[r²SCAN] MgIr3In2 (P4/mmm): average Bader charge of Mg = 1.63 e, average Bader charge of Ir = -1.14 e, average Bader charge of In = 0.89 e
[r²SCAN] CaCoSi3 (Cmmm): average Bader charge of Ca = 1.36 e, average Bader charge of Co = -0.95 e, average Bader charge of Si = -0.14 e
[r2SCAN+rVV10] RhLa₂Se (Cmcm): average Bader charge of La = 1.44 e, average Bader charge of Rh = -1.52 e, average Bader charge of Se = -1.37 e
[r²SCAN] CuYCaSeS₂ (Cmcm): average Bader charge of Ca = 1.54 e, average Bader charge of Y = 1.98 e, average Bader charge of Cu = 0.32 e, average Bader charge of Se = -1.22 e, average Bader charge of S = -1.31 e
[r²SCAN] BiPbO₂At (I4mm): average Bader charge of Pb = 1.29 e, average Bader charge of Bi = 1.78 e, average Bader charge of O = -1.25 e, average Bader charge of At = -0.58 e
[r2SCAN+rVV10] Fe₂Cs₃S₄ (Pnma): average Bader charge of Cs = 0.80 e, average Bader charge of Fe = 1.07 e, average Bader charge of S = -1.14 e
[r2SCAN+rVV10] YCsAs₂S₇ (C2): average Bader charge of Cs = 0.86 e, average Bader charge of Y = 2.04 e, average Bader charge of As = 1.18 e, average Bader charge of S = -0.75 e
[r²SCAN] AlFeNb (Imma): average Bader charge of Nb = 0.61 e, average Bader charge of Fe = -1.58 e, average Bader charge of Al = 0.97 e
[r²SCAN] SrAu2S4 (I41/a): average Bader charge of Sr = 1.56 e, average Bader charge of Au = 0.43 e, average Bader charge of S = -0.61 e
[r²SCAN] Rb2PbCdF6 (Fm-3m): average Bader charge of Rb = 0.92 e, average Bader charge of Pb = 1.59 e, average Bader charge of Cd = 1.48 e, average Bader charge of F = -0.82 e
[r²SCAN] Sn₂PdRhBa (P4/nmm): average Bader charge of Ba = 1.28 e, average Bader charge of Rh = -0.73 e, average Bader charge of Pd = -0.92 e, average Bader charge of Sn = 0.18 e
[r²SCAN] AgPtPd₂Ca₄ (R3̄m): average Bader charge of Ca = 1.35 e, average Bader charge of Pd = -1.33 e, average Bader charge of Pt = -1.73 e, average Bader charge of Ag = -0.99 e
[r²SCAN] LaMn6Al6 (Imm2): average Bader charge of La = 1.29 e, average Bader charge of Mn = -0.43 e, average Bader charge of Al = 0.22 e
[r²SCAN] Al₂Au₂AgLa (P3̄m1): average Bader charge of La = 1.67 e, average Bader charge of Ag = -0.40 e, average Bader charge of Au = -2.14 e, average Bader charge of Al = 1.51 e
[r²SCAN] SnGa₂Au₆ (C2/m): average Bader charge of Au = -0.40 e, average Bader charge of Ga = 0.76 e, average Bader charge of Sn = 0.86 e
[r2SCAN+U] AmMn₂LaO₆ (Pmc2₁): average Bader charge of La = 2.15 e, average Bader charge of Mn = 1.79 e, average Bader charge of Am = 2.10 e, average Bader charge of O = -1.31 e
[r2SCAN+U] PtNiCuO₄ (Imma): average Bader charge of Cu = 1.16 e, average Bader charge of Ni = 1.34 e, average Bader charge of Pt = 1.60 e, average Bader charge of O = -1.02 e
[r2SCAN+rVV10] Bi₃Sn₃La₈ (C2): average Bader charge of La = 1.31 e, average Bader charge of Sn = -1.86 e, average Bader charge of Bi = -1.65 e
[r²SCAN] AuPt₂Mg₃ (P4/mmm): average Bader charge of Mg = 1.62 e, average Bader charge of Pt = -1.74 e, average Bader charge of Au = -1.38 e
[r²SCAN] Pt₆Sr₂Ge₃ (P6̄2m): average Bader charge of Sr = 1.41 e, average Bader charge of Pt = -0.67 e, average Bader charge of Ge = 0.39 e
[r2SCAN+rVV10] C₈H₅CuN₂O₂ (P2₁/c): average Bader charge of Cu = 0.69 e, average Bader charge of C = 0.34 e, average Bader charge of O = -1.25 e, average Bader charge of N = -0.86 e, average Bader charge of H = 0.16 e
[r²SCAN] Cs2TcF6 (P-3m1): average Bader charge of Cs = 0.94 e, average Bader charge of Tc = 2.39 e, average Bader charge of F = -0.71 e
[r²SCAN] Ga₂Au₆Mn (C2/c): average Bader charge of Mn = 1.06 e, average Bader charge of Au = -0.42 e, average Bader charge of Ga = 0.74 e
[r²SCAN] Zr3Ir2CuZn2Al (Amm2): average Bader charge of Zr = 1.66 e, average Bader charge of Ir = -2.29 e, average Bader charge of Cu = -1.36 e, average Bader charge of Zn = -0.18 e, average Bader charge of Al = 1.31 e
[r²SCAN] RhNiZrHf (F4̄3m): average Bader charge of Hf = 1.49 e, average Bader charge of Zr = 1.51 e, average Bader charge of Ni = -1.13 e, average Bader charge of Rh = -1.87 e
[r²SCAN] GaPd₉Hf₂ (P4/mmm): average Bader charge of Hf = 1.85 e, average Bader charge of Pd = -0.48 e, average Bader charge of Ga = 0.65 e
[r²SCAN] Th5Pb3 (P63/mcm): average Bader charge of Th = 0.99 e, average Bader charge of Pb = -1.65 e
[r²SCAN] CoMnScC₂ (I4̄m2): average Bader charge of Sc = 1.64 e, average Bader charge of Mn = 0.66 e, average Bader charge of Co = 0.24 e, average Bader charge of C = -1.26 e
[r²SCAN] BaPd5Au7 (Imm2): average Bader charge of Ba = 1.38 e, average Bader charge of Pd = -0.05 e, average Bader charge of Au = -0.16 e
[r2SCAN+U] Na₃LaMn₃O₁₅As₃ (P6₃/m): average Bader charge of Na = 0.90 e, average Bader charge of La = 2.29 e, average Bader charge of Mn = 1.86 e, average Bader charge of As = 2.81 e, average Bader charge of O = -1.27 e
[r2SCAN+rVV10] ZrCs₂IBr₅ (I4mm): average Bader charge of Cs = 0.86 e, average Bader charge of Zr = 2.24 e, average Bader charge of I = -0.61 e, average Bader charge of Br = -0.67 e
[r²SCAN] Na2Tl (C2221): average Bader charge of Na = 0.71 e, average Bader charge of Tl = -1.43 e